First-principles data

SevenNet-l3i5+D3(BJ) (machine-learned potential) gives SnGeSi₂O₈ (space group C2, #5) an E_form of -2.14 eV atom⁻¹.

MACE-MPA-0 (machine-learned potential) predicts that CrZr2N3 (space group I4/mmm) has an E_form of -1.27 eV atom⁻¹.

PBE+U gives Cr₅Mn₅Ni₂O₁₆ (space group Cm, #8) an E_form of -2.07 eV atom⁻¹.

MACE-MPA-0 (machine-learned potential) gives GaAlAs₂ (space group F4̄3m, #216) an E_form of -0.42 eV atom⁻¹.

PW91 gives cubic HfO₂ (remark: doubtful: it includes the strain energy of another functional's geometry) an E_form of -3.45 eV atom⁻¹. As measured, HfO2 (monoclinic, P21/c) has a formation enthalpy of -1140 kJ/mol (298 K).

PBEsol gives ZrMoGeSi₃ (space group Amm2, #38) an E_form of -0.42 eV atom⁻¹.

r2SCAN predicts that Hg₂Be₃S₄Se (space group R3m, #160) (remark: doubtful: it includes the strain energy of another functional's geometry) has an E_form of -0.62 eV atom⁻¹.

PBEsol gives Sn₄SeS₃ (space group Pm3̄m, #221) an E_form of -0.44 eV atom⁻¹.

PBE+U gives NiZnSiO₄ (space group Pnma, #62) an E_form of -2.23 eV atom⁻¹.

MACE-MPA-0 (machine-learned potential) predicts that Ta2B (space group P-3m1) has an E_form of -0.38 eV atom⁻¹.

PBEsol+D3(BJ) gives SrCu₂B₂O₆ (space group I4/mcm, #140) (remark: not the ground state; doubtful: it includes the strain energy of another functional's geometry) an E_form of -1.90 eV atom⁻¹.

PBEsol predicts that AlWCo₄ (space group F4̄3m, #216) has an E_form of -0.10 eV atom⁻¹.

PBE predicts that PrCoBi (space group Pnma) has an E_form of -0.34 eV atom⁻¹.

PBEsol gives CSiO4 (space group F-43m) an E_form of -1.75 eV atom⁻¹.

LDA predicts that Y₂ScInN₄ (space group C2/m, #12) has an E_form of -1.65 eV atom⁻¹.

PBEsol gives Co2AgAl3 (space group Cm) an E_form of -0.20 eV atom⁻¹.

r2SCAN predicts that LaGa₃Te₄ (space group I422, #97) has an E_form of -0.63 eV atom⁻¹.

PET-OMat-S (machine-learned potential) gives RuCoPtNi (space group Pmmm, #47) an E_form of 0.08 eV atom⁻¹.

PBE gives TiNbC (space group P3m1, #156) an E_form of -0.59 eV atom⁻¹.

PBE+D3(BJ) gives B₄N₃Sb (space group Imm2, #44) an E_form of 0.12 eV atom⁻¹.

r2SCAN gives WMo₃S₇Se (space group P3m1, #156) (remark: doubtful: it includes the strain energy of another functional's geometry) an E_form of -0.92 eV atom⁻¹.

PET-MAD-S 1.6 (machine-learned potential) gives Cd₄SSe₂Te (space group Pm, #6) an E_form of -0.71 eV atom⁻¹.

PBEsol gives K₂CoSe₂ (space group Ibam, #72) (remark: not the ground state) an E_form of -0.70 eV atom⁻¹.

r2SCAN predicts that La₂TiAlS₆ (space group P4/mmm, #123) (remark: doubtful: it includes the strain energy of another functional's geometry) has an E_form of -1.76 eV atom⁻¹.